amorphous InGaZnO4 (cooled at 270 K/ps), In atom (bonded to 6 O at 2.10 to 2.57 Å), defect-free, quenched sample 6 | r2SCAN meta-GGA (remark: such values missed their lab check, which had only other elements; a learned potential made the glass) | quadrupole coupling C_Q of ¹¹⁵In 154 MHz | field-gradient asymmetry η 0.86